Simulation summary

According to GGA-PBEsol, GdCoNi4 (Cmmm, No. 65) (+1% uniaxial strain along [100]) has a maximum distance from Gd to its first-shell neighbors of 3.143 Å and a mean ε_trans of -0.275 %.